Calculated properties

Compound	Symmetry	System	Method	Remark	Result
MgRh₆As₄	P-6m2	platinum-for-rhodium substitution (Pt(Rh)) (4-fold site), 1 in 18	GGA-PBEsol	-	density of states within about 0.4 eV of the Fermi energy 0.460 states/eV per atom
VC	P-6m2	(11-20) surface, 9.8 Å film	r²SCAN	-	net magnetic moment μ 0.31 μB/atom
Na₅Cl₃Br₂	C2/m	(1 0 0) face, 4.5 Å film	HSE06@PBE	-	CBM depth below vacuum 1.66 eV
CoCuGaAs	Pmn2₁	-	PET-OMat-S (machine-learned potential)	-	lowest zone-center optical phonon frequency (negative if imaginary) 88.78 cm-1
WMoS₄	Cm	2D slab, 2 layers	LDA	-	energy of cleavage 0.33 J m-2
RuAl₂	P-3m1	(10-10) face, 14.8 Å film	GGA-PBEsol	doubtful	density of states within about 0.2 eV of the Fermi energy 0.584 states/eV per atom
BiSb₅Te₅Se	P3m1	-	PBE+D3(BJ)	-	formation energy -0.13 eV atom⁻¹
AgMg3	-	(0001) film, about 12 Å thick	GGA-PBEsol	-	cell parameter a 6.115 Å; average nearest-neighbor distance 2.943 Å; thickness excluding van der Waals radii 9.974 Å
AuCuSn₂	P-3m1	-	GGA-PBEsol	-	density of states within about 0.4 eV of the Fermi energy 0.344 states/eV per atom
ZrTi₃N₄	Cmmm	phosphorus-for-nitrogen substitution (P(N)) (next to 5 Ti and 1 Zr), 1 in 16	GGA-PBE	-	cell parameter a 6.207 Å; unit cell dimension b 8.816 Å; c lattice constant 3.107 Å; mean dopant–neighbour distance over the 6 closest atoms 2.363 Å; ΔV_atom/V_atom 3.584 %
Hf₂Zr₂Se₃S₅	-	2D slab	GGA-PBEsol	-	formation energy -1.48 eV atom⁻¹
HfZrN₂S	Cm	-	MACE-MPA-0+D3(BJ) (machine-learned potential)	-	bulk modulus B0 166 GPa
PtCuAl₄	P4/mmm	silver-for-copper substitution (Ag(Cu)), 1 in 4	GGA-PBE	-	density of states within about 0.4 eV of the Fermi energy 0.343 states/eV per atom
Cd₃Zn₃TeS₂Se₃	P31m	neutral vacancy on the cadmium sublattice (V(Cd)), 36-atom cell, from the pure elements	r2SCAN+D3(BJ)	doubtful: it includes the strain energy of another functional's geometry	energy of formation 3.78 eV
Sn₃Si	P-4m2	-	WC	-	Debye temperature derived from elastic moduli 241.1 K
Ti₃Mo₃C₄Si₂	P3m1	hafnium-for-molybdenum substitution (Hf(Mo)) (site 2 of 3), 16.7% Hf	MS2	-	density of states within about 0.4 eV of the Fermi energy 0.432 states/eV per atom
HfSiS	P4/nmm	(1 0 0) face, 8.8 Å film	WC	-	workfunction 4.45 eV
SnSi5C6	P3m1	P substituting for Si (site 5 of 5), 1 in 15	MACE-MPA-0 (machine-learned potential)	-	substitutional energy 1.40 eV
OsCrSb3As	Pm	-	GGA-PBEsol	-	calculated bandgap energy 0.00 eV
Cu2InScO4	P-3m1	(11-20) surface, 8.3 Å film	GGA-PBE	-	calculated minimum direct band gap 0.546 eV
MgCdSnGeO₆	R3	-	GGA-PBEsol	-	total (electronic + ionic) dielectric constant 14.4
Tl₄O₃	P2₁/m	-	rev-vdW-DF2	-	hole conductivity effective mass (directional harmonic mean) 0.653 mₑ
TiTaSiGe	Pmmn	(1 0 0) face, 3.6 Å film	r²SCAN	-	density of states within about 0.2 eV of the Fermi energy 0.713 states/eV per atom
HfPdSi	Pnma	zirconium-for-hafnium substitution (Zr(Hf)), 12.5% Zr	GGA-PBEsol	-	cell parameter a 6.536 Å; unit cell dimension b 3.846 Å; c lattice constant 7.531 Å; mean dopant–neighbour distance over the 15 closest atoms 3.028 Å; ΔV_atom/V_atom 0.297 %